Computed values

compound & space group & theory & intraband plasma frequency [eV] & root mean square (RMS) electron velocity on the Fermi surface [×10⁵ m/s] & product of resistivity and mean free path [×10⁻¹⁶ Ω m²] & lowest plasma frequency ω_p [eV] & largest principal plasma frequency [eV] & figure of merit ρλ along the optimal transport axis [×10⁻¹⁶ Ω m²] \\
\hline
ScMn6Fe6 & Immm & DFT (r2SCAN) & 1.65 & 1.48 & 29.5 & 1.30 & 1.85 & 23.9 \\